Computed values

DFT (r2SCAN) predicts that tetragonal Cu$_3$Pt (I4/mmm, no. 139) has a unit cell dimension a of 3.719 Å, a c-axis lattice parameter of 14.46 Å, a mass density of 12.81 g/cm^3, a mean NN distance of 2.589 Å and a separation of the closest pair of atoms of 2.586 Å.
hybrid DFT (HSE06) gives the tetragonal Sn$_3$AsTe$_2$ (110) surface (I4/mmm, no. 139) (film thickness 12.1 Å) (remark: doubtful: it includes the strain energy of another functional's geometry) a surface energy σ of 0.2 J m-2.
PET-MAD-S 1.6 (machine-learned potential) gives the tetragonal InTl$_4$Br$_5$ (100) surface (I4/m, no. 87) (film thickness 10.3 Å) a surface energy σ of 0.1 J m-2.
mBEEF gives substitutional Zn on the Ag site (next to 4 Ag and 8 Al) in tetragonal Al$_5$Ag$_3$ (P$\bar{4}$m2, no. 115) (site fraction 1/12) (remark: doubtful) a density of states within about 0.4 eV of the Fermi energy of 0.357 states/eV per atom.